First-principles data

compound & space group & case & functional & remark & result \\
\hline
vacant O site near the interface of orthorhombic-phase Hf$_{0.5}$Zr$_{0.5}$O$_{2}$(100) on amorphous SiO$_{2}$ & - & 1.8 Å into the orthorhombic Hf0.5Zr0.5O2 from interface 2, total charge +1, reaction: H in the O vacancy → the vacancy + H on a nearby anion & r2SCAN + transition-state theory with a kT/h prefactor & one path at one site in one model; an end point may not be fully relaxed; the path dips below its start; not checked against measurements & lg(k$_{f}$/s⁻¹), ZPE-corrected, at 125 °C -13.8; lg(k$_{f}$/s⁻¹), ZPE-corrected, at 400 °C -2.6 \\
TaSi$_{2}$ & No. 180 & anti-site disordering, long-range order parameter 0.76, where 1 is ordered and 0 random, atoms at rest, averaged over directions & LDA + Kubo-Greenwood on PBEsol geometries & not checked against measurements & residual resistivity ρ$_{0}$ 179 μΩ cm \\
zinc-blende GaP & F-43m & Ni on Ga's site & r2SCAN & - & d$_{NN}$(Ni–P) at q = -3 2.15 angstrom; off-center displacement of Ni (charge state -3) 0.02 angstrom \\
CH$_{3}$CH(CH$_{3}$)OH* dissociation to CH$_{3}$CH(CH$_{3}$)O* + H* at the (111) surface of nickel & - & - & rev-vdW-DF2 & not checked against measurements & reaction energy E$_{rxn}$, non-interacting separate adsorbates -0.68 eV \\